When InGaZnO4 (R3m) with Br on 2.78% of the O sites (1.4×10²¹ cm⁻³) (crystal with Ga and Zn in separate layers, periodic array of neutral dopants, site beside 1 Ga and 3 Zn, at the undoped r2SCAN lattice, site symmetry m, no spin-orbit coupling) is calculated with HSE06 on r2SCAN geometries (remark: this method missed its lab check), the increase in the optical gap ΔE<sub>g</sub>,opt (undoped host, rigid bands, equal electron density) is 1.341 eV, the optical effective mass for the same electron doping modeled by a rigid Fermi-level shift in the undoped host is 0.455 mₑ and the ħω_p (unscreened, undoped host in the RBA, equal electron density) is 2.03 eV.
When the magnesium-carbon pair (Mg<sub>Hf</sub>–C<sub>O</sub>) in ordered Hf<sub>0.5</sub>Zr<sub>0.5</sub>O<sub>2</sub> in Pc (polar orthorhombic phase, Hf and Zr in alternate (001) planes, charge -1, spin 1/2, on the O site with 2 Hf and 1 Zr at a mean 2.11 Å, about C1 symmetry, nucleus: Zr with 7 O at 2.02 to 2.28 Å and 1 C at 2.54 Å, 2.54 Å from the atom with the most spin) is calculated with hybrid DFT (HSE06) (remark: the isotropic part is numerically unsure by about 3 MHz; the isotropic part lacks core polarization), the isotropic ⁹¹Zr HFCC is 8.26 MHz.
We ran r2SCAN+rVV10 on a surface Al atom (bonded to H and 8 Al; 0.3 Å above the adsorbate-free surface's top heavy atom) beside the adsorbed product of the step SiH4 → SiH3* + H* on bare Al(111) (coverage 0.91 per nm²) (remark: the product may have lower forms) and found that its Al–H bond length is 1.62 Å, its minimum Al–Al bond length is 2.82 Å and its maximum Al–Al bond length is 3.01 Å.
When K adatom on a freestanding GaSe monolayer is calculated with rev-vdW-DF2, the lowest-energy charge state for a mid-gap Fermi level is 1 e.
When the gas-phase dissociative ionization e⁻ + Cu(acac)(NMe3) → Cu(NMe3) + acac⁺ (rearranged) + 2 e⁻ (acac: acetylacetonato) is calculated with PBE0-D3(BJ)//ωB97X-D3(BJ) (remark: not checked against measurements), the minimum energy thermochemically required for the reaction at 0 K is 12.31 eV.
When interstitial O near the interfaces of the HfO<sub>2</sub>/SiO<sub>2</sub>/Si(001) structure (2.0 Å into the amorphous SiO2 from interface 2, the first interface of SiO2 with HfO2, bonded to 1 Hf + 1 Si at charge -2, Fermi level at the VBM of Si, against O2 molecules) is calculated with DFT (r2SCAN) (remark: one site in one model; not checked against measurements), the formation energy of the -2 charge state is -2.70 eV.
We ran r2SCAN-D4/SMD//B3LYP-D4 on the aqueous cleavage of the Si-O bond of SiF3-OSn(OH)3 (a cluster model of a silicate of Sn) by H3PO4 (3 further explicit waters, etchant at 1 mol/L, associative path) (remark: this method missed its lab check; in ωB97M-V/SMD it lies below a neighboring minimum, so is no barrier from that side; includes the metal's uptake of water; the metal may hold too few waters; forms with a further bridge, which can be much lower, were left out) and found that its G(TS4) − G(separated reactants) for H transfer at 25 °C is -52.2 kJ/mol.
We ran r2SCAN with a full core hole on the O atom (of those within 4 Å) whose 1s level changes most at an O vacancy (charge +2) in amorphous indium gallium zinc oxide with an atomic ratio of In:Ga:Zn = 1:4:1 (remark: such values missed their lab check; a learned potential made the glass; most sites include a lasting rearrangement of the glass) and found that its mean O K-edge leading-edge position at 0.25 Mb for the 3 sites with 1 Ga and 2 Zn in the first coordination shell (1 eV broadening, calibrated to the experimental ZnO peak position) is 531.93 eV, its mean O K-edge leading-edge position at 0.25 Mb for the 3 sites with 2 In and 2 Ga in the first coordination shell (1 eV broadening, calibrated to the experimental ZnO peak position) is 531.99 eV, its mean O K-edge leading-edge position at 0.25 Mb for the 5 sites with 1 In and 2 Ga in the first coordination shell (1 eV broadening, calibrated to the experimental ZnO peak position) is 531.91 eV, its site-averaged O K-edge XANES onset energy (3 sites with 1 In, 1 Ga, and 1 Zn nearest neighbors, 0.25 Mb cross-section criterion, 1 eV broadening, energy scale aligned with the measured ZnO peak) is 531.63 eV, its spectral center of mass of the oxygen K-edge XAS within 528–548 eV, after 1 eV broadening and alignment to the measured ZnO peak, mean over 34 sites is 538.65 eV and its normalized first moment of the O K-edge XAS over 528–548 eV (1 eV broadening, energy axis aligned to the experimental ZnO peak, lowest of 34 sites) is 538.03 eV.
When zinc substituting for cobalt at the coincidence interface between Si-terminated CoSi<sub>2</sub>(111) and β-Si<sub>3</sub>N<sub>4</sub>(0001) (Γ = 1/0.49 atoms/nm², 4:1 interface supercell, twisted by 0°, Si<sub>3</sub>N<sub>4</sub> lattice strained -1.2% and -1.2%) is calculated with DFT (r2SCAN) (remark: not checked against measurements; an idealized interface, with no sites tried inside the Si3N4; depends on the coverage, as the cell is narrow), the impurity segregation energy at the most favourable site with respect to a substitutional lattice site in bulk CoSi<sub>2</sub> (negative = exothermic) is -0.87 eV.
We ran r2SCAN+rVV10 on I/W(110) with 7.1 I atoms nm⁻² adsorbed on the originally clean surface (A = 0.85 nm² per surface cell) and found that its no. of broken back bonds (whole cell) is 0.
We ran LAK ΔSCF on r2SCAN geometries on an O atom (neighbours Ga at 1.84 Å (which has 4 O), Ga at 1.90 Å (4 O), Ga at 1.93 Å (4 O); 3.87 Å from the defect) at an O vacancy (charge +2; the missing O was bonded to 2 In and 1 Ga; nearest metals Ga at 2.2 Å, In at 2.5 Å, Ga at 2.5 Å, In at 2.9 Å and In at 3.5 Å) in amorphous indium-gallium oxide (1:2 In:Ga) (remark: not checked against measurements; a learned potential made the glass; without the cell's charged background, about 0.2 eV higher per unit of positive charge) and found that its O 1s chemical shift in binding energy, referenced to the average of all O sites in the defect-free film is 0.66 eV.
We ran r2SCAN + T-matrix and Boltzmann transport on a molybdenum dopant on a silicon site in 4H-SiC in P6<sub>3</sub>mc (4H polytype, quasi-cubic silicon site, q = +1, 1 unpaired spin, without phonon-carrier scattering, orientation-averaged) (remark: this method missed its lab check on dopants that give free carriers; the defect's scattering is probably a little low; leaves out scattering by the defect's spin or reorientation; rough, as it's largely extrapolated to long waves; rough, as its electronic state depends on the k-points) and found that its phonon heat conductivity for 1 × 10²¹ defects per cubic centimeter at 300 K is 59.5 W/(m K).
We ran harmonic transition-state theory on rev-vdW-DF2 on the reaction Ru(dmbd)(CO)3* → Ru(dmbd)(CO)2* + CO* on Ru(10-15) precovered with 11.8 H per nm² (1.69 nm² cell, dmbd: 2,3-dimethylbutadiene) (remark: this method missed its lab check on clean surfaces' barriers; an adsorbed state may be short-lived; it may split as it lands; may be too fast, as any rise to the separated fragments isn't counted) and found that its log10 of the rate constant of the forward reaction in s⁻¹ at 200 °C is 10.1, its log10 of the rate constant of the forward reaction in s⁻¹ at 300 °C is 10.5 and its log10 of the rate constant of the forward reaction in s⁻¹ at 400 °C is 10.7.
When Nb substituting for one Si atom at a depth of 2.6 Å in Si/Ti-terminated Ti<sub>5</sub>Si<sub>3</sub>(0001) is calculated with RPBE on rescaled rev-vdW-DF2 geometries (remark: the same calculation in rev-vdW-DF2 missed its lab check on pure metals), the substitutional energy of Nb at the Si site (μ_Nb and μ_Si from the pure solids) is 2.97 eV and the solute segregation energy (zero at the corresponding site 5.1 Å deep, negative where this site is more stable) is -0.31 eV.
We ran DFT-PBEsol on the band of the Ir-Si stretch of Si bonded to three C and Ir (mixed with the skeletal bend at Si bonded to three C and Ir; one mode per cell) at the reacting site before the step Cl* + SiMe3* → SiMe3Cl (earlier: SiMe3Cl dissociates at its bond to Cl) on clean Ir(111) (A<sub>cell</sub> = 1.0 nm²) and found that its mean internuclear distance r of the bonds taking part in the stretch is 2.424 Å.
When a free-standing (100) nanofilm (thickness 0.9 nm) of hafnium nitride (HfN) in Fm-3m (thickness of 4 atomic planes) is calculated with PBEsol on rescaled r2SCAN geometries, the DOS at E<sub>F</sub> is 0.438 states/(eV atom).
When surface Ni(CO)<sub>4</sub> splitting into Ni(CO)<sub>3</sub> and CO, all adsorbed, on Al/Ni-terminated NiAl(110) precovered with 2.1 CH<sub>3</sub>CH(CH<sub>2</sub>)CH<sub>3</sub> per nm² (lateral cell area: 0.94 nm²) is calculated with optB88-vdW//rev-vdW-DF2 (remark: the same calculation in rev-vdW-DF2 missed its lab check on clean surfaces' barriers; an adsorbed state may be short-lived; no saddle, as the path falls straight to the products), the E<sub>max</sub>(proposed path) − E(adsorbed reactant) is 0.05 eV.
We ran DFT-PBEsol on rocksalt Al<sub>0.75</sub>Sc<sub>0.25</sub>N co-doped with 2.08% Ca on the cation sublattice and 2.08% O on the anion sublattice (fully relaxed Al<sub>35</sub>Sc<sub>12</sub>CaN<sub>47</sub>O supercell, one special quasi-random structure) (remark: the same calculation in r2SCAN+rVV10 missed its lab check) and found that its total energy difference with respect to the wurtzite phase is 83.5 meV per formula unit.
We ran PBE0-D3(BJ)/SMD//B3LYP-D4 on the aqueous-phase attack of the H<sub>2</sub>PO<sub>4</sub>⁻ ion that cleaves the Si–N bond of Si(NH<sub>2</sub>)<sub>2</sub>F-NHSiH<sub>3</sub> (a cluster representing silicon nitride) (3 additional explicit water molecules, 1 M etchant, associative mechanism) (remark: this method missed its lab check; the change with temperature is unreliable; probably overstates the barrier, as another protonated group would leave first; rough, as its top isn't a saddle; B3LYP-D4 and ωB97M-V disagree, so the saddle may be misplaced; ωB97M-V's Si-N barriers are far below those from measured etch rates) and found that its per-bond log10 TST rate (rate in s⁻¹) for 1 M etchant at T = 80 °C is 3.8 and its per-bond log10 TST rate (rate in s⁻¹) for 1 M etchant at T = 160 °C is 5.7.
When a Si dangling bond (backed by two Si and one Ge) with added H near the interface of nitrided SiO2 on Si0.75Ge0.25(110) strained to Si (d<sub>int</sub> = 1.0 Å (in Si<sub>0.75</sub>Ge<sub>0.25</sub>, from interface #2)) is calculated with HISS (remark: one site in one model; a lower structure may be missing; the same calculation in HSE06 missed its lab check), the final-minus-initial energy of the passivation reaction, exchanging atoms with molecular H<sub>2</sub>, at E<sub>F</sub> = E<sub>v</sub> + E<sub>g</sub>/2 of Si<sub>0.75</sub>Ge<sub>0.25</sub> is -1.23 eV.
We ran DFT-PBEsol on the band of the rock of SiH2 bonded to two Si (one mode per cell) at the reacting site before the step H* + H* → H2(g) (with one atom from each of two neighbouring top atoms that aren't dimerised (SiH-H and SiH-H); each site atom also has an outer H) on H-terminated Si(001)-(2×1) (A<sub>cell</sub> = 2.4 nm²) (remark: not checked against measurements; less sure, as it couples to atoms that were held; rough, from few k-points) and found that its infrared intensity per cell, sum of the two in-plane polarizations is 18 km/mol.
We ran HISS on the fluorine-tin pair (F<sub>i</sub>–Sn<sub>Ga</sub>) in indium gallium zinc oxide (InGaZnO<sub>4</sub>) in P2/m (cation-ordered structure, total magnetic moment 1 μB for q = +1 and 0 μB for q = 0) (remark: one vibration describes it poorly; from an extrapolated curve; such values missed their lab check) and found that its Huang–Rhys factor for lattice relaxation after the charge-state change 0 → +1, evaluated in charge state +1 is 60.
When Ga migration by the vacancy mechanism in ZrSi2 in Cmcm (on Si's site, paired with a vacancy of Si, axes c < a < b) is calculated with RPBE on r2SCAN geometries (remark: not checked against measurements; activation energies built on it missed their lab check), the migration energy in the (010) plane is 1.13 eV, the upper limit on the migration energy for diffusion in all three dimensions is 1.76 eV and the highest saddle-point energy for solute jumps, relative to the most stable solute–vacancy pair is 0.78 eV.
We ran DFT (r2SCAN) on the recoil ejection of HfF from the surface of fluorinated monoclinic HfO2(-111), with 18.3 F per nm² (kick along the outward normal to the group HfF as a whole with ligands that it shared with its neighbours, which has 4 Hf-O, 3 Hf-F and 1 F-Hf bonds to the surface and whose Hf lies 2.72 Å below the highest atom, 1.31 nm² cell at 0 K) and found that its pre-kick mean Hf-O bond length to the surface is 2.08 Å, its pre-kick mean Hf-F bond length to the surface is 2.39 Å, its length of the F-Hf bond anchoring it to the surface prior to recoil is 2.20 Å, its intragroup Hf-F bond length before the kick is 2.00 Å, its sum of Bader charges over the group's atoms prior to recoil is 1.96 e and its net Bader charge of the kicked hafnium atom prior to recoil is 2.67 e.
We ran DFT (r2SCAN) on Re migration by the vacancy mechanism in IrSi in Pnma (on Ir's site, paired with a vacancy of Ir, axes b < a < c) (remark: not checked against measurements; activation energies built on it missed their lab check) and found that its E<sub>m</sub> along [010] is 3.02 eV, its upper limit on the migration energy for diffusion in all three dimensions is 3.14 eV and its highest saddle-point energy for solute jumps, relative to the most stable solute–vacancy pair is 3.02 eV.
When gaseous i-C3F7I (name: heptafluoro-2-iodopropane) is calculated with G0W0@ωB97X-D3(BJ)//ωB97X-D3(BJ) (remark: not checked against measurements), the ionisation energy of occupied level 11, counted from the highest, degenerate levels grouped is 20.9 eV, the ionisation energy of occupied level 12, counted from the highest, degenerate levels grouped is 21.3 eV, the ionisation energy of occupied level 13, counted from the highest, degenerate levels grouped is 21.5 eV, the ionisation energy of occupied level 14, counted from the highest, degenerate levels grouped is 22.6 eV, the ionisation energy of occupied level 15, counted from the highest, degenerate levels grouped is 23.3 eV and the ionisation energy of occupied level 16, counted from the highest, degenerate levels grouped is 24.6 eV.
We ran r2SCAN+rVV10 on CO adsorbate on a fluorinated wz-ZnO(0001) slab with 5.6 bridging F per nm² (associative (non-dissociative) adsorption at 0.92 nm⁻²) (remark: the slab has an unscreened polarization field) and found that its slab deformation energy is 0.21 eV, its adsorbate contribution to the deformation energy is 0.00 eV, its interaction term of the adsorption energy, with adsorbate and surface in their deformed geometries is -0.73 eV, its non-local dispersion part of the adsorption energy is -0.12 eV, its change in vibrational zero-point energy (ZPE) due to adsorption is 0.06 eV and its largest harmonic wavenumber of the adsorbed species is 2234 cm^-1.
When a Ga atom (neighbours O at 1.83, 1.89 and 1.89 Å; nearest metal Zn at 2.73 Å; 1.82 Å from the defect) with the most spin in its sphere at an O vacancy holding one H (charge 0; as H on metal; the missing O was bonded to 2 Ga and 1 Zn; nearest metals Ga at 1.8 Å, Ga at 1.8 Å, Zn at 1.9 Å, Zn at 3.3 Å and Zn at 3.4 Å) in amorphous Ga-Zn oxide (Ga:Zn = 1:5) is calculated with HSE06 on r2SCAN geometries (remark: a learned potential made the glass; it may ionize in a larger cell; this form is never the stable one in HSE06), the integrated s spin density within the atom's PAW sphere is 0.158 electrons, the p-projected spin density integrated over the atomic PAW sphere is 0.133 electrons and the local d spin magnetization in the PAW sphere is 0.003 electrons.
When the reaction Sr-O + H2 → Sr-H + H-O of one molecule with one Sr-O bond in non-crystalline SrTiO<sub>3</sub> (attack at Sr in 8-fold O coordination, breaking a typical 2.36 Å bond to O, which has 1 Ti and 3 Sr nearest neighbors and bond angles of 102°, 110° and 118° with that bond) is calculated with PBE0-D3(BJ) on r2SCAN+rVV10 geometries (remark: barely checked against measurements; a learned potential made the glass; other bonds change too; probably about 0.2 eV too low, to judge by coupled cluster on molecules; the search is unsure in glasses with a metal; reducing the cations instead may be far more favourable; the attacked bond doesn't fully break), the saddle-point energy (isolated molecule + pristine glass taken as zero) is 1.53 eV.
When heavily doped InSb (F-43m) with 6.25% substitution of Sb by Ge ([Ge] = 9.0×10²⁰ cm⁻³) (neutral dopants in a periodic supercell, lattice constants fixed at the undoped r2SCAN+rVV10 values, without SOC) is calculated with TASK on r2SCAN geometries (remark: the same calculation in HSE06 missed its lab check), the optical band gap widening is 0.555 eV, the m*<sub>h</sub>,opt is 0.384 mₑ and the ħω_p is 1.80 eV.
When interstitially incorporated Mg in amorphous CaMgSi<sub>2</sub>O<sub>6</sub> (charge state +1, E<sub>F</sub> at midgap, averaged over the lowest-energy site of each cell) is calculated with DD-PBE0 on r2SCAN geometries (remark: not checked against measurements; a learned potential made the glass; charge or spin leaves the guest in some cells; an electronic state is unsure), the E<sub>sol</sub> (ref. free Mg atom) is -2.37 eV.
We ran PBE0-D3(BJ)/SMD//B3LYP-D4 on the aqueous cleavage of the Si-O bond of Si(OH)3-OAs(OH)2 (a cluster model of arsenic-doped oxide) by water (helped by NH3) (3 additional explicit water molecules, 1 M etchant, associative mechanism) (remark: this method missed its lab check) and found that its complexation free energy at 25 °C (reactant complex minus separated reactants) is 0.1 kJ/mol, its Gibbs energy of activation for TS1 measured from the separated reactants (Si-O formation and H transfer, 25 °C) is 52.8 kJ/mol, its Gibbs free energy of the intermediate (adduct) relative to the separated reactants at 25 °C is 35.7 kJ/mol, its relative free energy of TS2 at 25 °C (Si-O cleavage, separated reactants taken as zero) is 49.9 kJ/mol and its ΔG<sub>PC</sub> relative to isolated reactants (T = 25 °C) is 5.7 kJ/mol.